Compound & Space group & System & Method & Remark & Result \\
\hline
YIrBi & No. 157 & neutral vacancy on the Bi sublattice, supercell of 27 atoms & DFT (r2SCAN) & - & largest displacement of a host atom 0.211 Å \\
CaNb2Ir2 & No. 139 & - & DFT-PBEsol & - & density of states within about 0.4 eV of the Fermi energy 0.521 states/eV per atom; Voigt–Reuss–Hill shear modulus 53.81 GPa; Young's modulus (Voigt–Reuss–Hill average) 145.1 GPa; elastic modulus C11 242.3 GPa; elastic modulus C12 127.5 GPa; elastic modulus C13 119.4 GPa \\
Cd3Hg2S4Se & No. 119 & - & DFT (r2SCAN) & - & conduction-band effective mass 0.07 m₀ \\
VS2 & No. 64 & two-dimensional structure, 4 ML & rev-vdW-DF2 & - & work function φ 6.20 eV \\
Rb3KNa2Bi2 & No. 156 & Te incorporated on the Bi sublattice (site 1 of 2), 1 out of 8 & DFT (r2SCAN) & - & calculated energy gap between occupied and unoccupied states 0.000 eV; calculated widest DOS gap near the Fermi level EF 0.206 eV \\
HfTaN & P4/nmm & - & DFT (r2SCAN) & - & cell volume per atom 14.1 Å³/atom \\
Ba2CaRuO6 & No. 225 & - & DFT (r2SCAN) & not the ground state & cell parameter a 8.343 Å \\
RbInMo2O8 & P-3m1 & S substituting for O (1-fold site), 1 in 24 & DD-PBE0 & - & calculated widest DOS gap near the Fermi level EF 5.840 eV; calculated energy gap between occupied and unoccupied states 5.840 eV \\